DFT results

A neutral Fe interstitial in LaFeSi3 (I4mm) (25-atom cell, from the pure elements) was studied in SCAN (remark: doubtful: it includes the strain energy of another functional's geometry), where its energy of formation equals 0.72 eV.
Within MS-PBEl, a neutral Pt-on-Ga antisite in CaScPt2Ga2 (P-3m1) (36-atom cell, from the pure elements) (remark: doubtful: it includes the strain energy of another functional's geometry) is found to have an energy of formation of 0.52 eV.
Within SG4, neutral antisite Ga on the Al sublattice (site 1 of 2) in ordered Ga₀.₇₅Al₀.₂₅As₀.₁₂₅Sb₀.₈₇₅ (No. 156) (48-atom cell, from the pure elements) (remark: doubtful: it includes the strain energy of another functional's geometry) is found to have an energy of formation of -0.07 eV.
A neutral Cd-on-Zn antisite (site 1 of 3) in Cd5Zn3Se8 (Cm) (32-atom cell, from the pure elements) was studied in PET-MAD-S 1.6 (machine-learned potential), where its energy of formation equals 0.08 eV.
Within r²SCAN, neutral antisite Pt on the In sublattice in ZrPtIn (No. 216) (24-atom cell, from the pure elements) is found to have an energy of formation of 0.54 eV.
Within MS1, neutral antisite Pd on the Ge sublattice (site 1 of 3) in La₂Pd₃TiGe₄ (No. 115) (30-atom cell, from the pure elements) (remark: doubtful: it includes the strain energy of another functional's geometry) is found to have an energy of formation of 0.72 eV.
A neutral missing vanadium atom (6-fold site) in MgV₄O₁₀ (No. 2) (30-atom cell, from the pure elements) was studied in r2SCAN+D3(BJ)-ATM (remark: doubtful: it includes the strain energy of another functional's geometry), where its energy of formation equals 8.65 eV.
A neutral missing Ga atom (site 1 of 4) in ordered In₀.₅Ga₀.₅P₀.₈₇₅As₀.₁₂₅ (No. 1) (32-atom cell, from the pure elements) was studied in r²SCAN (remark: doubtful: it includes the strain energy of another functional's geometry), where its energy of formation equals 4.23 eV.
Within HSE06, the neutral Mo self-interstitial in ordered W₀.₅Mo₀.₅S₁.₅Te₀.₅ (No. 160) (24-atom cell, from the pure elements) (remark: doubtful: it includes the strain energy of another functional's geometry) is found to have an energy of formation of 3.59 eV.
A neutral missing He atom in CaHe₂ZrF₆ (No. 225) (40-atom cell, from the pure elements) was studied in PBEsol, where its energy of formation equals -0.02 eV.
Within PBEsol, a neutral In vacancy (site 5 of 7) in In7AlAs8 (R3m) (48-atom cell, from the pure elements) (remark: doubtful) is found to have an energy of formation of 3.14 eV.
Within r²SCAN, neutral antisite Ta on the Nb sublattice (site 1 of 2) in TaNb₂WP₄ (No. 25) (32-atom cell, from the pure elements) is found to have an energy of formation of 0.19 eV.
Within r²SCAN, neutral antisite Mg on the Au sublattice in CaMg₄Au₂ (No. 136) (28-atom cell, from the pure elements) is found to have an energy of formation of 2.25 eV.
Within LDA, a neutral missing K atom in CsKNiC₄N₄ (No. 15) (44-atom cell, from the pure elements) (remark: doubtful: it includes the strain energy of another functional's geometry) is found to have an energy of formation of 4.96 eV.
Within r²SCAN, a neutral missing W atom (site 1 of 3) in ordered W₀.₇₅Mo₀.₂₅ (No. 139) (32-atom cell, W-rich) is found to have an energy of formation of 3.65 eV.
Within PBEsol, a neutral Al-on-Ga antisite (site 3 of 4) in Ga2AlN3 (Pm) (24-atom cell, from the pure elements) is found to have an energy of formation of -1.74 eV.
Within HSE06, neutral antisite Se on the Mg sublattice in MgSe₂ (No. 166) (24-atom cell, Se-rich) (remark: doubtful: it includes the strain energy of another functional's geometry) is found to have an energy of formation of 2.55 eV.
Within HSE06, neutral antisite S on the P sublattice in CuPS (No. 62) (24-atom cell, from the pure elements) (remark: doubtful: it includes the strain energy of another functional's geometry) is found to have an energy of formation of 1.49 eV.
Within PBEsol, a neutral missing S atom (site 1 of 6) in Cd₄Hg₃S₆Se (No. 160) (42-atom cell, from the pure elements) is found to have an energy of formation of 2.77 eV.
A neutral H interstitial in BaAu4In6 (P-6m2) (33-atom cell, from the pure elements) was studied in PET-OMAD-S (machine-learned potential), where its energy of formation equals 0.48 eV.
Within OFR2, a neutral missing Pd atom (site 3 of 5) in CrPd₁₄Te (No. 123) (32-atom cell, from the pure elements) (remark: doubtful: it includes the strain energy of another functional's geometry) is found to have an energy of formation of 3.62 eV.
Within PBEsol, neutral antisite Ga on the As sublattice (site 5 of 7) in ordered Ga₀.₈₇₅Al₀.₁₂₅As₀.₈₇₅Sb₀.₁₂₅ (No. 160) (48-atom cell, from the pure elements) is found to have an energy of formation of 1.89 eV.
Within r²SCAN, neutral antisite Co on the As sublattice (site 1 of 3) in Ca₂CoNi₃As₄ (No. 115) (30-atom cell, from the pure elements) (remark: doubtful: it includes the strain energy of another functional's geometry) is found to have an energy of formation of 0.87 eV.
Within HSE06, a neutral P vacancy (5-fold site) in La3Cu4P4 (Immm) (33-atom cell, from the pure elements) (remark: doubtful: it includes the strain energy of another functional's geometry) is found to have an energy of formation of 3.25 eV.
Within r²SCAN, a neutral Pt vacancy (4-fold site) in BaPt2As2 (I4/mmm) (30-atom cell, from the pure elements) is found to have an energy of formation of -0.11 eV.
Neutral antisite Cu on the Al sublattice (site 3 of 4) in CuAl₇ (No. 123) (32-atom cell, Al-rich) was studied in LDA (remark: doubtful: it includes the strain energy of another functional's geometry), where its energy of formation equals 0.32 eV.
A neutral Se vacancy (site 3 of 4) in Hf2TaSe4Te2 (P3m1) (36-atom cell, from the pure elements) was studied in PET-OMAD-S (machine-learned potential) (remark: doubtful: it includes the strain energy of another functional's geometry), where its energy of formation equals 3.65 eV.
Within rVV10, a neutral Se interstitial in Sb2Se (P-3m1) (36-atom cell, Se-rich) is found to have an energy of formation of 1.63 eV.
Within HSE06+D3(BJ), neutral antisite Se on the S sublattice (site 1 of 2) in TiSn₄S₂Se₈ (No. 156) (60-atom cell, from the pure elements) (remark: doubtful: it includes the strain energy of another functional's geometry) is found to have an energy of formation of 0.19 eV.
A neutral missing Mo atom (site 1 of 3) in ordered Ta₂W₀.₅Mo₂.₅ (No. 123) (40-atom cell, from the pure elements) was studied in PET-OMAD-S (machine-learned potential), where its energy of formation equals 2.84 eV.
Within r2SCAN+rVV10, a neutral Fe-on-Si antisite in Fe6BSi2 (P31m) (27-atom cell, from the pure elements) is found to have an energy of formation of 1.65 eV.
A neutral H interstitial in GaAl5Sb6 (R3) (48-atom cell, from the pure elements) was studied in LDA (remark: doubtful: it includes the strain energy of another functional's geometry), where its energy of formation equals 1.06 eV.